Simulation summary

When Ti$_2$PtSi$_2$ (Immm, #71) is calculated with PET-OMat-S (machine-learned potential), the shear modulus (Hill average) is 80.96 GPa, the Young's modulus (Hill average) is 208.4 GPa, the Poisson's ratio (Hill average) is 0.287, the longitudinal speed of sound in a polycrystal is 5.965 km/s, the transverse speed of sound in a polycrystal is 3.258 km/s and the elastic Debye temperature is 437.6 K. We ran PBEsol on YScCu$_2$O$_2$Te$_2$ (P4mm, #99) and found that its formation energy is -1.78 eV/atom. We ran r2SCAN on Ag$_2$HgGeSe$_3$Te (Cm, #8) (at 2 GPa) (remark: without LO-TO splitting) and found that its highest zone-center phonon frequency is 281 cm-1. When inverse Heusler Fe$_2$CoSi (+1.5% biaxial strain in the (001) plane, other dimensions held) is calculated with PBEsol, the density of states within about 0.2 eV of the Fermi level is 0.427 states/eV per atom, the mean Fermi velocity is 3.933 10⁵ m/s, the spin polarisation near the Fermi level is 45.32 %, the largest spin moment on one atom is 2.653 μB, the energy relative to the unstrained cell is 7.652 meV/atom and the mean in-plane stress, positive in tension is 7.417 GPa. We ran GW (G₀W₀@HSE06) on cubic perovskite RbCaBr$_3$ and found that its computed smallest direct gap is 7.176 eV. When InAlGa2TeSe3 (Cm) (+0.8% biaxial strain in the (100) plane) is calculated with rVV10, the computed smallest direct gap is 0.235 eV. When SrV$_2$O$_6$ (C2/m, #12) (at 2 GPa) is calculated with PBEsol (remark: without LO-TO splitting), the highest zone-center phonon frequency is 905 cm-1. When Co4ZrTaSi4 (Cmmm) is calculated with HSE06, the computed band gap is 0.00 eV. When Au$_2$Tl$_2$I$_3$Br$_5$ (P1, #1) (+3% biaxial strain in the (001) plane) is calculated with r2SCAN+rVV10, the lattice constant a is 8.083 Å, the lattice constant b is 8.142 Å, the lattice constant c is 8.424 Å, the density is 6.083 g/cm³, the mean distance to the nearest neighbour is 2.658 Å and the shortest distance from Tl to its first shell of neighbours is 3.358 Å. When TiGeO4 (Pmc21) is calculated with r2SCAN, the computed smallest direct gap is 3.429 eV. We ran r2SCAN on BaY$_2$S$_2$Se$_2$ (Cccm, #66) (remark: without LO-TO splitting) and found that its highest zone-center phonon frequency is 316 cm-1. When LiAlS$_2$ (P$\bar{3}$m1, #164) is calculated with TASK, the hole mass (harmonic mean over directions) is 1.000 m_e.